When the reaction H(g) → H(surface) on Si(110) with a full top-site H termination (one H per top Si atom) after adsorbing 9.6 H per nm² (1.25 nm² cell) is calculated with HSE06//r2SCAN+rVV10 (remark: r2SCAN+rVV10 missed its lab check on metals; a rebuilt layer, which a real surface needn't reach), the average reaction energy from zero to this coverage is -2.19 eV.
We ran PBEsol on r2SCAN+rVV10 geometries on MgO in the rock-salt structure with Be occupying 1 of the 16 Mg sites in the cell ((111) film clamped to the lattice of NbN, space group Cm, pseudocubic axes a ≤ b ≤ c) (remark: this method missed its lab check) and found that its optical dielectric constant along the a axis is 3.28, its optical dielectric constant along the b axis is 3.29 and its ε∞ along c is 3.29.
We ran RPBE//rev-vdW-DF2 on splitting of Al(CH3)I* into co-products AlI* and CH3* on the (111) face of molybdenum and found that its barrier height from the adsorbed reactant to the transition state is 0.31 eV.
We ran transition-state theory on ωB97M-V//r2SCAN+rVV10 on the reaction C2H3O2* + H2O → AcOH + OH* at a full inhibitor layer of acetic acid (bound by AcOH + OH* → C2H3O2* + H2O; 0.7 per nm²) on methylated amorphous SiO2 (a model of SiOCH), with 2.8 Si-CH3 and 1.4 OH per nm² (1.45 nm² cell, gas at 10 Pa) (remark: r2SCAN+rVV10 missed its lab check on layers' densities and losses; one patch of a glass that a learned potential made; the slab may have a lower form) and found that its activation energy of the reaction from the adsorbed state, from the local Arrhenius slope at 250 °C is 0.51 eV, its log10 of the surface reaction rate constant relative to the adsorbed state, k in s⁻¹, T = 250 °C is 5.2, its log kb (base 10, backward reaction, s⁻¹) at 250 °C is 6.3, its log10 of the first-order rate constant for desorption of the gaseous product in s⁻¹ at 250 °C is 13.0 and its log10 of the fraction of impinging molecules that react at 250 °C is -6.3.
We ran DFT-HSE06 on the vacancy-N pair (V_O–N_O) in zircon-type HfSiO4 (charge +2, spin 1/2, about Cs symmetry, nucleus: O with 1 Si at 1.63 Å and 2 Hf at 2.14 to 2.19 Å, 2.95 Å from the atom with the most spin, mean of 2 alike) (remark: the sign means little, as η is near 1) and found that its ¹⁷O quadrupolar coupling constant CQ is -2.67 MHz and its ηQ is 0.96.
When the dissociation of adsorbed CH3O into adsorbed HCHO and H on the Co/Si-terminated CoSi2(110) surface is calculated with r2SCAN+rVV10//rev-vdW-DF2 (remark: the same calculation in rev-vdW-DF2 missed its lab check; the barrier may be too low, as DFT didn't follow the whole path), the barrier height from the adsorbed reactant to the transition state is 1.27 eV.
We ran DFT-r2SCAN on an extra O atom in amorphous W4N (in one cell, at the highest saddle of the easiest endless path, with nearby atoms W 1.91, W 1.99, W 2.04 Å away) (remark: a learned potential made the glass) and found that its Bader charge on O is -1.19 e, its approximate partial atomic volume of oxygen is 10.7 Å3 and its maximum atomic displacement in the host (occurring for W) is 0.60 angstrom.
We ran transition-state theory on optB88-vdW//r2SCAN+rVV10 on the reaction Ru(PhEt)(Et-chd) → Ru(PhEt)* + Et-chd* (Ru(PhEt)(Et-chd) = (1-ethyl-1,4-cyclohexadiene)(ethylbenzene)ruthenium) at a full inhibitor layer of pyridine (bound by pyridine → pyridine*; 2.5 per nm²), less one molecule per cell, on bare Ru(0001) surface (1.57 nm² cell, gas at 10 Pa) (remark: not checked against measurements; a by-product's leaving isn't counted; from a constrained structure, not a true saddle; the top may be a constrained point on the way into the layer; with estimated vibrations) and found that its log10(r_net / s⁻¹) per site at 150 °C, competing reactions neglected is 4.2, its log10(r_net / s⁻¹) per site at 250 °C, competing reactions neglected is 4.1 and its log10(r_net / s⁻¹) per site at 350 °C, competing reactions neglected is 4.1.
We ran PBE0-D3(BJ)//ωB97X-D3(BJ) on the gas-phase dissociation Si(iPr)3 → Si(iPr)2 + iPr (remark: not checked against measurements) and found that its BDE at 0 K is 2.40 eV.
When a C atom (bonded to 2 H, N and C; one of 4 alike) of intact adsorbed Zr(NEtMe)4 on hydroxylated α-Al2O3(0001), with 15.3 bridging OH per nm² (coverage 0.73 per nm²) is calculated with PBEsol ΔSCF on r2SCAN+rVV10 geometries (remark: not checked against measurements), the core-level C 1s binding-energy shift (relative to C bonded to 2 H, N and C in gaseous Zr(NEtMe)4) is -1.01 eV.
We ran LAK ΔSCF on r2SCAN geometries on an O atom (neighbours Ga at 1.85 Å (which has 4 O), Zn at 1.98 Å (4 O), Zn at 2.00 Å (4 O), Zn at 2.29 Å (4 O); 2.15 Å from the defect) at an O vacancy (charge +2; the missing O was bonded to 1 Ga and 2 Zn; nearest metals Zn at 1.9 Å, Zn at 2.0 Å, Ga at 2.2 Å, Zn at 3.3 Å and Ga at 3.5 Å) in a-InGaZnO4 at a low density of 5.24 g/cm³ (remark: not checked against measurements; a learned potential made the glass; without the cell's charged background, about 0.2 eV higher per unit of positive charge) and found that its core-electron binding energy shift ΔCEBE of O 1s from the O mean in the defect-free film is 0.80 eV.
When an In atom (bonded to 6 O; 3.50 Å from the defect) at interstitial H (charge +1; as a hydroxyl; nearest metals Zn at 2.3 Å, In at 2.6 Å, In at 2.7 Å, In at 2.9 Å and In at 2.9 Å) in amorphous indium gallium zinc oxide with an atomic ratio of In:Ga:Zn = 2:1:1 is calculated with HSE06 on r2SCAN geometries (remark: such values missed their lab check, which had only other elements; a learned potential made the glass), the quadrupole coupling constant C_Q of ¹¹⁵In is 284 MHz.
We ran BEEF-vdW + harmonic transition-state theory on rescaled rev-vdW-DF2 geometries and vibrations on N diffusion toward the bulk at the Pt(111) surface (the most weakly bound atom of an adsorbed layer of 4.2 N atoms/nm² (2 per cell), with the others left on the surface, from its most stable site on the surface to that up to 2.15 Å deep) (remark: not checked against measurements; metastable, as a structure with two adatoms bonded lies lower) and found that its log₁₀(k/s⁻¹) at 200 °C is 3.4, its log₁₀(k/s⁻¹) at 300 °C is 5.0 and its log₁₀(k/s⁻¹) at 400 °C is 6.2.
When gaseous Ir(EtCp)(chd) (chd: 1,3-cyclohexadiene) is calculated with PBE0-D3(BJ), the min. d(Ir-C) (central atom–ligand) is 2.104 angstrom, the maximum Ir-C distance between the central atom and its ligands is 2.247 angstrom, the q(Ir) of the central atom, IAO is 0.76 e and the Bader charge of the central Ir atom is 0.54 e.
When gaseous RuF6 (name: ruthenium hexafluoride) is calculated with ωB97M-V//ωB97X-D3(BJ) (remark: a ground state's spin is unsure; the ion may have a lower form), the ΔE for cation relaxation from the neutral equilibrium structure is 0.02 eV.
When CH3C(CH2)OH adsorbed on the Ir(111) surface is calculated with optB88-vdW//rev-vdW-DF2 (remark: the same calculation in rev-vdW-DF2 missed its lab check on binding energies), the ΔG_ads (harmonic approximation, 200 °C, 10 Pa) is -0.11 eV, the ΔG_ads (harmonic approximation, 300 °C, 10 Pa) is 0.18 eV and the ΔG_ads (harmonic approximation, 400 °C, 10 Pa) is 0.47 eV.